Computed values

Task: estimate the r²SCAN result for LiClF2 in P63/mmc.
Answer: hole mass (harmonic mean over directions) 1.401 m_e

Q: What does PET-OMAD-S (machine-learned potential) give for ZnGa2SiAs4 in I-42m (-1% biaxial strain in the (100) plane)?
A: The energy relative to the unstrained cell is 1.477 meV/atom and the mean in-plane stress, positive in tension is -1.090 GPa.

Q: What does PBEsol give for orthorhombic ruthenium diboride in Pmmn (under biaxial strain of +0.5% in the (010) plane)?
A: The density of states within about 0.2 eV of the Fermi level is 0.222 states/eV per atom, the Drude plasma energy (mean over directions) is 3.577 eV, the resistivity times mean free path, ρλ (mean over directions) is 18.84 10⁻¹⁶ Ω m², the energy relative to the unstrained cell is 0.870 meV/atom and the mean in-plane stress, positive in tension is 3.089 GPa.

Q: What does r²SCAN give for monoclinic La$_3$Bi$_6$SbAs$_2$ in C2/m?
A: The volume is 29.2 Å³/atom.

Q: What does PBEsol give for LiIO3 in Pmn21?
A: The formation energy is -1.04 eV/atom.
In the lab, LiIO3 (P63) shows a formation enthalpy of -120.31 kcal/mol (298 K).

Task: estimate the optB88-vdW result for orthorhombic Ba$_2$PbF$_6$ in Immm (+1.6% biaxial strain parallel to (010), zero out-of-plane strain) (remark: without LO-TO splitting).
Answer: highest zone-center phonon 312 cm-1

Task: estimate the PBEsol result for tetragonal TiNbRu$_6$ in P4/mmm.
Answer: formation energy -0.15 eV/atom

Task: estimate the v2-sregTM result for cubic TiPdGe in F-43m.
Answer: electron effective mass 1.10 m_e

Task: estimate the PBEsol result for tetragonal SrTiGe in P4/nmm (remark: doubtful).
Answer: magnetic moment 0.04 μB/atom

Task: estimate the PBEsol result for CsHSe in Ama2.
Answer: hole mass (harmonic mean over directions) 1.044 m_e, shear modulus (Hill average) 4.92 GPa, Young's modulus (Hill average) 12.78 GPa, Poisson's ratio (Hill average) 0.300 and longitudinal speed of sound in a polycrystal 2.139 km/s

Q: What does PBEsol give for cubic Ca$_2$AuAs in Fm-3m?
A: The volume is 22.8 Å³/atom.

Task: estimate the PBEsol result for monoclinic Ca$_4$PNBr$_2$ in P2/m.
Answer: lowest optical phonon at the zone centre (negative if imaginary) 64.57 cm⁻¹

Q: What does r²SCAN give for AlB5P5As in Pm (-1% uniaxial strain along [010]) (remark: without LO-TO splitting)?
A: The highest zone-center phonon is 765 cm-1.

Task: estimate the PBEsol result for γ-Ge3N4 in Fd-3m (at 5 GPa).
Answer: static dielectric constant 15.1
As measured, Ge3N4 (amorphous) has a static permittivity of 8 (CVD film).

Task: estimate the LDA result for D019 MoIr$_3$ (under biaxial strain of +0.75% in the (0001) plane).
Answer: density of states within about 0.2 eV of the Fermi level 0.566 states/eV per atom

Task: estimate the PBEsol result for monoclinic ordered HfSi$_{0.25}$Ge$_{0.75}$ in Pm.
Answer: longitudinal speed of sound in a polycrystal 4.722 km/s, transverse speed of sound in a polycrystal 2.674 km/s and elastic Debye temperature 340.9 K